Simulation summary

HSE12s gives orthorhombic C4LuMn4Sc (F222) (remark: doubtful: the cell and its end members may not have kept one structure) a ΔE_mix vs. Fddd ScMn2C2 and Fddd LuMn2C2 of 3.389 meV per atom.